First-principles data

Compound & Method & Specific interfacial energy [J/m2] \\
\hline
Ca on an InGaAs₂(001) substrate & r2SCAN & -3.30 \\
Mo3Si on InAlP2(001) & r2SCAN & 1.15 \\
Cu on a BAs(001) substrate & r2SCAN & 1.10 \\
Ta on a GaAs(100) substrate & r2SCAN & 0.649 \\
K on GaSb(001) & r2SCAN & -0.655 \\
Au on an InGaAs₂(110) substrate & r2SCAN & 0.526 \\
PtSi on a Si(100) substrate, with Sc segregation & r2SCAN & 0.291 \\
Cu on a ZnSe(001) substrate & r2SCAN & 1.17 \\
Dy on Cd2SeTe(001) & r2SCAN & -2.85 \\
ZrC on InGaP2(110) & r2SCAN & 0.498 \\
Bi on a SiGe(110) substrate & r2SCAN & 0.606 \\
Tm on a CdTe(110) substrate & r2SCAN & -1.93 \\